Co2AlSn2 (P-3m1) was studied in hybrid DFT (HSE06), where its calculated Eg equals 0.00 eV.
Sn2O3H2 (R-3, no. 148) was studied in HSE06+D3, where its mass density equals 4.702 g/cm3, its mean nearest-neighbour (NN) spacing equals 1.793 Å, its lattice parameter a equals 9.486 Å, its length of lattice vector c equals 15.63 Å and its average nearest-neighbor distance at the 4-coordinate Sn site equals 1.889 Å.
Within DFT (r2SCAN), Ag2HgSnSe3Te (Cm, no. 8) is found to have a calculated Eg of 0.00 eV.
Within HSE12s, FeCoPd4Cu10 (C2/m, no. 12) (cell parameters taken from FeCoPd4Ni10) is found to have a magnetization M of 0.35 Bohr magnetons per atom.
Within r²SCAN+rVV10, TiCo4Al3 (I4/mmm, no. 139) is found to have a magnetization M of 0.17 Bohr magnetons per atom.
Ni6In (R-3, no. 148) was studied in hybrid DFT (HSE06) (remark: doubtful: the cell isn't fully relaxed), where its E_form equals -0.07 eV per atom.
Fe2InSi (P4/mmm, no. 123) was studied in MS-B86bl, where its cell volume per atom equals 12.7 A^3/atom.
MgAs4Se8 (C2/m) was studied in r²SCAN+D3(BJ), where its mass density equals 4.979 g/cm3, its mean nearest-neighbour (NN) spacing equals 2.488 Å, its lattice parameter a equals 13.30 Å, its b-axis length equals 7.305 Å, its length of lattice vector c equals 8.466 Å and its lattice angle β of the conventional cell equals 129.2 degrees.
NbCo4Pt (F-43m, no. 216) (+3% biaxial (001) strain at constant perpendicular cell length) was studied in hybrid DFT (HSE06), where its calculated Eg equals 0.00 eV.
Within DFT (r2SCAN), ZrPtNi3Pd (Cc, no. 9) is found to have an E_form of -0.47 eV per atom.
Within BEEF-vdW, Zr4SnS10 (C2/m, no. 12) is found to have a calculated smallest direct gap of 1.037 eV.
Within DFT (LDA), Ag2AuCu5 (Amm2, no. 38) (under 15 GPa) is found to have a cell volume per atom of 12.1 A^3/atom.
Within MGGAC, RbHg2InTe4 (I222, no. 23) is found to have a hole effective mass (harmonic mean over directions) of 1.166 m0.
Sn3Hg3Se2Te4 (C2/m) (C2/m order with 50% unlike pairs) was studied in PET-OMAD-S (machine-learned potential), where its lowest zone-center optical phonon frequency (negative if imaginary) equals 27.31 1/cm.
C4H6N4O3S2 (P-1, no. 2) (-0.5% equibiaxial strain in (100)) was studied in DD-r²SCANH, where its calculated smallest direct gap equals 6.219 eV.
CoNi5 (C2/m, no. 12) (-1% equibiaxial strain in (001)) was studied in DFT (PBEsol), where its electronic density of states near the Fermi level (within about 0.2 eV) equals 1.290 states/eV per atom, its spin polarization near the Fermi level equals -75.49 %, its maximum atom-resolved spin moment equals 1.689 Bohr magnetons, its energy difference ΔE with respect to the unstrained lattice equals 3.371 meV per atom and its mean in-plane stress σ∥ (positive = tensile) equals -5.170 GPa.